Calculated properties

Compound	System	Theory	Remark	Co–N distance in the transition state, breaking bond [angstrom]	q<sub>ads</sub>(TS), net Bader charge [e]	E<sub>ZPE</sub>(TS) − E<sub>ZPE</sub>(IS) [eV]
Co(CO)<sub>3</sub>(NO)* → Co(CO)<sub>3</sub>* + NO* on N-precovered, Si-terminated CoSi<sub>2</sub>(111) (5.4 N/nm²)	1.12 nm² surface supercell	rev-vdW-DF2	the layer has a lower arrangement that the search missed; the barrier may be too high, as the path starts above the reactants' lowest state; the saddle has no imaginary mode on a rigid slab; the surface itself rearranges; the layer rearranges into a higher form than its reference, and a lower one may exist; may include a further rebuilding of the surface; the layer is metastable	2.50	-2.15	-0.03